Calculated properties

Within r²SCAN+rVV10 and r²SCAN, KBiP2Se6 (space group P21) is found to have a longitudinal piezoelectric e constant maximised over direction of 1.66 C m⁻², a largest longitudinal piezoelectric modulus d of 68.8 pC/N, a largest piezoelectric shear constant d of 80.9 pC/N, an absolute value of the hydrostatic piezoelectric charge coefficient of 43.3 pC/N, a max. longitudinal piezo voltage constant g of 185 mV m/N and a max. thickness-mode k² of 25.6 %. Within r²SCAN, ZnBe2Te3 (space group No. 9) is found to have a longitudinal piezoelectric e constant maximised over direction of 0.21 C m⁻², a largest longitudinal piezoelectric modulus d of 2.4 pC/N, a largest piezoelectric shear constant d of 4.0 pC/N, an absolute value of the hydrostatic piezoelectric charge coefficient of 0.1 pC/N, a max. longitudinal piezo voltage constant g of 29.1 mV m/N and a max. thickness-mode k² of 0.5 %. AgBO2 (space group No. 122) was studied in r²SCAN, where its longitudinal piezoelectric e constant maximised over direction equals 0.04 C m⁻², its largest longitudinal piezoelectric modulus d equals 0.1 pC/N, its largest piezoelectric shear constant d equals 1.8 pC/N, its absolute value of the hydrostatic piezoelectric charge coefficient equals 0.0 pC/N, its max. longitudinal piezo voltage constant g equals 1.4 mV m/N and its max. thickness-mode k² equals 0.0 %. ordered Sn0.5Ge0.5S (space group No. 26) was studied in r²SCAN+rVV10 and r²SCAN, where its longitudinal piezoelectric e constant maximised over direction equals 1.04 C m⁻², its largest longitudinal piezoelectric modulus d equals 18.4 pC/N, its largest piezoelectric shear constant d equals 13.2 pC/N, its absolute value of the hydrostatic piezoelectric charge coefficient equals 21.1 pC/N, its max. longitudinal piezo voltage constant g equals 66.7 mV m/N and its max. thickness-mode k² equals 7.2 %.